{"compound": "monoclinic CsRb2Pa3S8", "space_group": "Cm", "method": "r2SCAN+rVV10", "electric field gradient V_zz at Cs [×10²¹ V/m²]": -11.0, "EFG asymmetry parameter η at the Cs site": 0.13, "magnitude of the Cs quadrupole coupling constant [MHz]": 0.912, "Cs NQR frequency ν_NQR (highest line) [MHz]": 0.195}